Computed values

Sr2Ir2AlSi (space group P4mm) | r2SCAN | a-axis length 4.256 Å | c lattice constant 7.877 Å | density 7.155 g/cc | mean nearest-neighbor separation 2.691 Å | minimum first-shell distance around Ir 2.397 Å | d_max from Ir to its first coordination shell 2.485 Å
tetragonal perovskite cesium strontium chloride | PET-OMAD-S (machine-learned potential) | average volume per atom 34.2 Å³/atom
Zr2Pt2GaSb (space group I-42d), +2.4% uniaxial strain along [110] | r2SCAN | lowest zone-centre optic mode frequency (negative when imaginary) 95.18 1/cm
Ca3MgSe4 (space group P-43m) | PET-OMAD-S (machine-learned potential) | direction-averaged lattice contribution to the thermal conductivity at 300 K 1.928 W m⁻¹ K⁻¹ | average κL at 300 K (isotopically pure) 1.946 W m⁻¹ K⁻¹
ScIn3O6 (space group Pmn21) | HSE06 | electron effective mass 0.25 mₑ
Sc2InAl3As6 (space group Pm) | r2SCAN | average of the 6 shortest interatomic distances from the As site 2.710 Å
Na2HgSiSe4 (space group I-42m) | LDA | average volume per atom 26.7 Å³/atom
TaNb2Mo5 (space group I4/mmm) | r²SCAN+SOC | average volume per atom 16.4 Å³/atom
In5P3S3 (space group Pmm2) | r2SCAN | a-axis length 4.104 Å | length of lattice vector b 12.27 Å | c lattice constant 5.845 Å | density 4.305 g/cc | mean nearest-neighbor separation 2.488 Å | average distance between In and its 4 nearest neighbours 2.527 Å
Ti2AgNiAl2 (space group P-6m2) | HSE03 | theoretical band-gap energy 0.00 eV
IrW3O8 (space group Immm) | PBEsol | Debye temperature ΘD from the average sound velocity 458.7 K
Ta4GaSiN2 (space group P-6m2) | r2SCAN (remark: doubtful) | phonon contribution to the basal-plane electrical resistivity at 300 K 66.51 uOhm cm | phonon resistivity ρph parallel to c at T = 300 K 299.0 uOhm cm | λe-ph 1.205 | conduction-electron mean free path at 300 K 1.826 nm